First-principles data

We ran PBE on 2H-GaSb(11-20) surface (6.6 Å film) and found that its average distance from each atom to its closest neighbor is 2.672 Å, its geometric slab thickness excluding atomic radii is 4.854 Å and its shortest interatomic distance d_min is 2.654 Å. We ran optB86b-vdW on a neutral Sb-site vacancy (VSb) (site 2 of 2) in triclinic Sb4Se3Te3 (space group #2) (30-atom cell, from the pure elements) (remark: doubtful: it includes the strain energy of another functional's geometry) and found that its defect formation enthalpy ΔH_f is 1.4 eV. When monoclinic Mg2GeSiN4 (space group #7) is calculated with GLLB-SC, the calculated E_gap is 5.7 eV. We ran r2SCAN on orthorhombic NiTiSi2(001) surface (space group #59) (14.5 Å film) and found that its electron work function is 3.5 eV. We ran PBE on P on the S site (PS) (site 2 of 5) in rhombohedral Zn2Cd2MgS5 (space group #160) (1 in 20) and found that its ΔE_sub is 3.1 eV. We ran PBE on cubic Sc3HfN4 (space group #221) and found that its formation energy is -1.9 eV/atom. When a sheet of PtSTe is calculated with HSE06@PBE (remark: doubtful), the E_vac − E_CBM is 3.8 eV. When a neutral Fe-on-S antisite in FeAsS (space group P21/c) (36-atom cell) is calculated with r2SCAN (remark: doubtful), the total spin moment per cell is 4 Bohr magnetons. We ran PBE on trigonal Mo2Nb (space group #164) (remark: doubtful) and found that its Fermi velocity averaged over the Fermi surface is 7.353 10⁵ m/s. When hexagonal In(0001) surface (space group #194) (5.4 Å film) is calculated with PBEsol+SOC, the DOS near E_F (about ±0.2 eV) is 0.679 states/eV per atom. When a sheet of monoclinic TaBiS4 (space group #8) (1 layer) is calculated with PBE+D3(BJ), the cleaving energy is 0.4 J/m2. We ran RPBE on rhombohedral CdPbTe2(11-20) surface (space group #166) (9.0 Å film) and found that its IP is 4.6 eV.